Within derived from a search for surface states (r2SCAN), zinc-blende GeSi (remark: may differ on a face or cut of like energy) is found to have a share of the crystal's semilocal gap that the face keeps of 18 %.
Cu2B2SeS3 (C2) was studied in derived from a search for surface states (r2SCAN) (remark: may differ on a face or cut of like energy), where its share of the crystal's semilocal gap that the face keeps equals 81 %.
InOF (Pmn2_1) was studied in derived from a search for surface states (r2SCAN), where its share of the crystal's semilocal gap that the face keeps equals 100 %.
Within derived from a search for surface states (r2SCAN), SnBe2GeP4 (I-4) (remark: may differ on a face or cut of like energy) is found to have a share of the crystal's semilocal gap that the face keeps of 52 %.
Within derived from a search for surface states (r2SCAN), AlZn2PN4 (I-4) is found to have a share of the crystal's semilocal gap that the face keeps of 49 %.
Within derived from a search for surface states (r2SCAN), monoclinic Mo2ZrO8 (C2/c) (remark: may differ on a face or cut of like energy) is found to have a share of the crystal's semilocal gap that the face keeps of 96 %.
Within derived from a search for surface states (r2SCAN), TlNO3-III (Pnma) (remark: may differ on a face or cut of like energy) is found to have a share of the crystal's semilocal gap that the face keeps of 98 %.
Zn2GeSiAs4 (I-4) was studied in derived from a search for surface states (r2SCAN) (remark: may differ on a face or cut of like energy), where its share of the crystal's semilocal gap that the face keeps equals 56 %.
Cu2AgPS4 (Pmn2_1) was studied in derived from a search for surface states (r2SCAN) (remark: may differ on a face or cut of like energy), where its share of the crystal's semilocal gap that the face keeps equals 100 %.
Mg2AsN3 (Cmc21) was studied in derived from a search for surface states (r2SCAN) (remark: may differ on a face or cut of like energy), where its share of the crystal's semilocal gap that the face keeps equals 87 %.
PrCuS2 (P21/c) was studied in derived from a search for surface states (r2SCAN+rVV10) (remark: may differ on a face or cut of like energy; 4f levels left out), where its share of the crystal's semilocal gap that the face keeps equals 96 %.
Within derived from a search for surface states (r2SCAN), defect chalcopyrite ZnGa2Se4 (I-4) (remark: may differ on a face or cut of like energy) is found to have a share of the crystal's semilocal gap that the face keeps of 66 %.
Within derived from a search for surface states (r2SCAN+rVV10), SbSiTe3 (R-3) is found to have a share of the crystal's semilocal gap that the face keeps of 100 %.
YAP (AlYO3) was studied in derived from a search for surface states (r2SCAN) (remark: may differ on a face or cut of like energy), where its share of the crystal's semilocal gap that the face keeps equals 66 %.
Within derived from a search for surface states (r2SCAN), HfSe2S (P21/m) is found to have a share of the crystal's semilocal gap that the face keeps of 91 %.
Within derived from a search for surface states (r2SCAN), HgSm2O4 (C2/m) (remark: may differ on a face or cut of like energy; 4f levels left out) is found to have a share of the crystal's semilocal gap that the face keeps of 93 %.
sillenite-type Bi12GeO20 was studied in derived from a search for surface states (r2SCAN) (remark: may differ on a face or cut of like energy), where its share of the crystal's semilocal gap that the face keeps equals 95 %.
Within derived from a search for surface states (r2SCAN+rVV10), BaCu2SnS4 (P3121) (remark: may differ on a face or cut of like energy) is found to have a share of the crystal's semilocal gap that the face keeps of 99 %.
HoTlS2 (R-3m) was studied in derived from a search for surface states (r2SCAN+rVV10) (remark: 4f levels left out), where its share of the crystal's semilocal gap that the face keeps equals 100 %.
Within derived from a search for surface states (r2SCAN), Nb2Cd2O7 (Fd-3m) (remark: a learned potential puts a cut that couldn't be used 0.16 J/m² lower; the crystal distorts in a learned potential) is found to have a share of the crystal's semilocal gap that the face keeps of 69 %.
Within derived from a search for surface states (r2SCAN), wolframite-type InVO4 (P2/c) (remark: may differ on a face or cut of like energy) is found to have a share of the crystal's semilocal gap that the face keeps of 89 %.
GaAl2As3 (Cc) was studied in derived from a search for surface states (r2SCAN) (remark: may differ on a face or cut of like energy), where its share of the crystal's semilocal gap that the face keeps equals 70 %.
Within derived from a search for surface states (r2SCAN), LuNdO3 (Pnma) (remark: may differ on a face or cut of like energy; 4f levels left out) is found to have a share of the crystal's semilocal gap that the face keeps of 68 %.
Within derived from a search for surface states (r2SCAN), Cu2GaAlSe4 (I-4) (remark: may differ on a face or cut of like energy) is found to have a share of the crystal's semilocal gap that the face keeps of 100 %.
Within derived from a search for surface states (r2SCAN), orthorhombic ZnGeN2 (Pna2_1) (remark: may differ on a face or cut of like energy) is found to have a share of the crystal's semilocal gap that the face keeps of 89 %.
Sr(N3)2 (Fddd) was studied in derived from a search for surface states (r2SCAN), where its share of the crystal's semilocal gap that the face keeps equals 95 %.
BaPt2S3 (P41212) was studied in derived from a search for surface states (r2SCAN) (remark: may differ on a face or cut of like energy), where its share of the crystal's semilocal gap that the face keeps equals 0.00 %.
Within derived from a search for surface states (r2SCAN), Ti2Sm2O7 (Fd-3m) (remark: 4f levels left out) is found to have a share of the crystal's semilocal gap that the face keeps of 91 %.
Cu2ZnSiTe2S2 (C2) was studied in derived from a search for surface states (r2SCAN), where its share of the crystal's semilocal gap that the face keeps equals 100 %.
Hf4CaN6 (Cmcm) was studied in derived from a search for surface states (r2SCAN), where its share of the crystal's semilocal gap that the face keeps equals 61 %.
Within derived from a search for surface states (r2SCAN), sulvanite Cu3NbSe4 (P-43m) is found to have a share of the crystal's semilocal gap that the face keeps of 92 %.
defect chalcopyrite In2CdSe4 was studied in derived from a search for surface states (r2SCAN+rVV10) (remark: may differ on a face or cut of like energy), where its share of the crystal's semilocal gap that the face keeps equals 58 %.